{"compound": "CuIr2O6", "space_group": "P321", "system": "(11-21)-oriented surface", "method": "DFT (r2SCAN)", "surface energy [J/m²]": 1.47}
{"compound": "MnGa2F6", "space_group": "C2/c", "system": "(10-1)-oriented surface", "method": "DFT (r2SCAN)", "remark": "perhaps lowered by a distortion", "surface energy [J/m²]": 0.48}
{"compound": "RbBiS2", "space_group": "R-3m", "system": "(10-17) surface", "method": "r²SCAN+rVV10", "surface energy [J/m²]": 0.43}
{"compound": "OsAl3", "space_group": "P42/mnm", "system": "(110)-oriented surface", "method": "r²SCAN+rVV10", "surface energy [J/m²]": 2.08}
{"compound": "CdRh2O4", "space_group": "Fd-3m", "system": "(100)-oriented surface", "method": "DFT (r2SCAN)", "surface energy [J/m²]": 1.66}
{"compound": "ZrPt", "space_group": "Cmcm", "system": "(110)-oriented surface", "method": "DFT (r2SCAN)", "surface energy [J/m²]": 1.92}
{"compound": "Ba2BeP2", "space_group": "Ibam", "system": "(100)-oriented surface", "method": "DFT (r2SCAN)", "surface energy [J/m²]": 0.48}
{"compound": "Pd5Pt3", "space_group": "R-3m", "system": "(0001)-oriented surface", "method": "DFT (r2SCAN)", "surface energy [J/m²]": 1.61}
{"compound": "rutile tin dioxide", "system": "(100)-oriented surface", "method": "r²SCAN+U", "surface energy [J/m²]": 1.46}
{"compound": "Y2Ti2Co15", "space_group": "R-3m", "system": "(11-23)-oriented surface", "method": "DFT (r2SCAN)", "surface energy [J/m²]": 2.10}
{"compound": "Sc2MgN", "space_group": "P63/mmc", "system": "(10-10)-oriented surface", "method": "DFT-LDA", "surface energy [J/m²]": 1.34}
{"compound": "CaCu2Sn2", "space_group": "C2/m", "system": "(100)-oriented surface", "method": "DFT (r2SCAN)", "surface energy [J/m²]": 0.79}
{"compound": "ZrNbNi6", "space_group": "P-6m2", "system": "(10-10)-oriented surface, no spin", "method": "DFT (r2SCAN)", "surface energy [J/m²]": 2.29}
{"compound": "AgAu8", "space_group": "I4/mmm", "system": "(110) surface", "method": "DFT (r2SCAN)", "surface energy [J/m²]": 1.02}
{"compound": "SrAg5", "space_group": "P6/mmm", "system": "(11-20) surface", "method": "DFT (r2SCAN)", "surface energy [J/m²]": 0.86}
{"compound": "LiCd2InS4", "space_group": "Cm", "system": "(010)-oriented surface", "method": "DFT (r2SCAN)", "surface energy [J/m²]": 0.46}